First-principles data

Task: estimate the r²SCAN result for antiferroelectric KCN (+4.5% shear deformation between [001] and [100]).
Answer: average distance from each atom to its closest neighbor 1.730 angstrom, shortest bond length from C to its first coordination sphere 1.169 angstrom and maximum first-shell bond length around carbon 1.169 angstrom